Calculated properties

r²SCAN run on CeZr5N8 [Pmn2_1] finished: average volume per atom = 13.0 Å³/atom